r2SCAN-D4/SMD//B3LYP-D4 with 12 explicit outer waters run on the aqueous equilibrium [Co(C2O4)(H2O)4]⁺ + C2O4²⁻ ⇌ [Co(C2O4)2(H2O)2]⁻ + 2 H2O, ligand, in any protonation state: oxalate (remark: the same calculation in ωB97M-V/SMD missed its lab check; the method's mean absolute error on like measurements is 2.9 log units) finished: log₁₀ K_bind (25 °C) = 13.2
ωB97M-V/C-PCM//B3LYP-D4 run on Si–Si scission by HF(aq) in SiH₃-SiH₃ (Si cluster model), no further explicit waters, etchant at 1 mol/L, direct path with no adduct (remark: this method missed its lab check) finished: largest free energy barrier at 25 °C measured from the reactants or any preceding minimum = 189.7 kJ/mol, base-10 logarithm of the per-bond Eyring rate in s⁻¹ at 25 °C and an etchant concentration of 1 mol L⁻¹ = -20.4